Computed values

Within r²SCAN, iridium-193 Mössbauer spectra of Sc2RhIrIn4 (Amm2, no. 38) is found to have an isomer shift against Ir metal (Ir) of 0.47 mm/s.

Within r²SCAN+U shifted to the HSE06 gap, Sr3Ti2VO8 (P-3m1, no. 164) is found to have a refractive index at long wavelengths of 2.07, an electronic permittivity of 4.30, a refractive index at 589 nm of 2.22, a birefringence at long wavelengths of 0.078, a birefringence at 589 nm of 0.047 and an onset of direct absorption at 1 per μm of 2.74 eV.

Ho2CoIn8 (P4/mmm, no. 123) was studied in r²SCAN, where its mean Bader charge (Ho) equals 1.36 e, its mean Bader charge (Co) equals -0.48 e and its mean Bader charge (In) equals -0.28 e.

La3Mg3Pd2Au (P-62m, no. 189) was studied in r²SCAN, where its width of hyperbolic range equals 0.00 eV and its mean interband ε2 from 800 to 2500 nm equals 39.

C17H14Cl2N2O2 (P-1, no. 2) was studied in r²SCAN+rVV10, where its calculated least direct gap equals 1.56 eV.

YAu2Zn4 (P42/mnm) was studied in r²SCAN (remark: metallic, and in good metals electrons carry most of the heat), where its bulk over shear modulus equals 6.17, its longitudinal sound speed equals 3.52 km/s, its transverse sound speed equals 1.29 km/s, its mean sound speed equals 1.46 km/s, its Debye temperature equals 167 K and its minimum lattice thermal conductivity equals 0.50 W/(m K).

Within r²SCAN, SrIrZnSn2 (P4/nmm, no. 129) is found to have a reflectance (450 nm) of 47 %, a reflectance (550 nm) of 58 %, a reflectance (633 nm) of 58 % and a reflectance (650 nm) of 56 %.

Within r²SCAN+rVV10, Yb2SI2 (R-3m, no. 166) is found to have a volume of 30.6 Å³ per atom.

TiAu2Zn2 (Cmcm) was studied in r²SCAN, where its nearest neighbours (Au–Zn) equals 2.68 Å, its nearest neighbours (Ti–Au) equals 2.69 Å and its nearest neighbours (Zn–Zn) equals 2.70 Å.

Within r²SCAN+rVV10, C6H7N2NaO6 (P-1, no. 2) is found to have a mean electron mass of 9.70 electron masses.

Within r²SCAN, Y2MgPdO6 (P21/c) is found to have a mean electron mass of 3.30 electron masses.

Pd4Cu2Ag3 (C2/m, no. 12) was studied in r²SCAN, where its reflectance (450 nm) equals 53 %, its reflectance (550 nm) equals 58 %, its reflectance (633 nm) equals 62 % and its reflectance (650 nm) equals 62 %.

Within r²SCAN, Nb2Zn3Al (R-3m, no. 166) is found to have a field gradient Vzz (Nb) of 1.60 ×10²¹ V/m², a field gradient's asymmetry (Nb) of 0.00, a quadrupole coupling size (Nb) of 12.4 MHz, a highest NQR line (Nb) of 2.06 MHz, a field gradient Vzz (Zn) of 2.91 ×10²¹ V/m² and a field gradient's asymmetry (Zn) of 0.02.

RbIrTeO6 (P312, no. 149) was studied in r²SCAN, where its net moment equals 0.00 μB per atom.

Within r²SCAN, Mg6NiRh5 (Immm) is found to have a mean Bader charge (Mg) of 1.58 e, a mean Bader charge (Ni) of -1.06 e and a mean Bader charge (Rh) of -1.68 e.

Within r²SCAN+rVV10, Ca2MgZnBi4 (I-4m2, no. 119) is found to have a calculated band gap of 0.00 eV.